DFT results

Compound, Symmetry, Method, VRH shear modulus G [GPa], VRH Young's modulus [GPa], Single-crystal elastic constant C11 [GPa], Single-crystal elastic constant C12 [GPa], Single-crystal elastic constant C44 [GPa], Poisson's ratio from the Hill-averaged bulk and shear moduli
Mo2TaNb, Fm-3m, PET-MAD-S 1.6 (machine-learned potential), 73.48, 191.2, 275.1, 102.8, 66.08, 0.301